First-principles data

Crystal, Symmetry, System, Theory, Remark, Result
PtN2S2, C2/m, interstitial H, r²SCAN+rVV10 with HSE06 band edges, -, E(+1/0) - E_VBM 1.54 eV; E_CBM - E(+1/0) 1.13 eV; E(0/-1) - E_VBM 2.02 eV; E_CBM - E(0/-1) 0.65 eV
HgCdTe2, P3m1, "Te vacancy, site 1b at 1/3 2/3 0.87", HSE06, further charges may be stable, E(+2/0) - E_VBM 0.58 eV; E_CBM - E(+2/0) 0.03 eV